Computed values

tetragonal Ca2EuSbBr3 [P4/mmm, no. 123] / r2SCAN+rVV10 / volume per atom: 33 A^3/atom
trigonal TlMgPuCl6 [P-31c, no. 163] / r2SCAN+rVV10 / volume per atom: 30 A^3/atom
trigonal Ca2PtIn6 [P-3m1, no. 164] / r2SCAN / volume per atom: 25 A^3/atom
monoclinic Tl2NiTiO6 [C2/m, no. 12] / r2SCAN+U / volume per atom: 12 A^3/atom